{"formula": "Pd2MgSb", "sg": "Fm-3m, No. 225", "case": "dilute Sn dopant", "xc": "r2SCAN meta-GGA", "remark": "it replaces Sb; with a chemical potential of -0.37 eV for the replaced atom", "solution enthalpy referenced to the pure solute element [eV]": -0.63}
{"formula": "Ti3B4", "sg": "Immm, No. 71", "case": "dilute O(B)", "xc": "r2SCAN meta-GGA", "remark": "with a chemical potential of -1.59 eV for the replaced atom", "solution enthalpy referenced to the pure solute element [eV]": -2.80}
{"formula": "Bi2MnSr", "sg": "I4/mmm, No. 139", "case": "dilute La dopant", "xc": "r2SCAN+rVV10", "remark": "it replaces Sr; with a chemical potential of -2.27 eV for the replaced atom", "solution enthalpy referenced to the pure solute element [eV]": -2.63}
{"formula": "Ni3Si", "sg": "Pm-3m", "case": "dilute Te solute", "xc": "r2SCAN meta-GGA", "remark": "it replaces Si; with a chemical potential of -1.75 eV for the replaced atom", "solution enthalpy referenced to the pure solute element [eV]": 0.79}